POI3 (space group P21/m) | optB86b-vdW | density: 3.89 g/cc | decomposition energy ΔE_d (compound minus competing phases): 132 meV atom⁻¹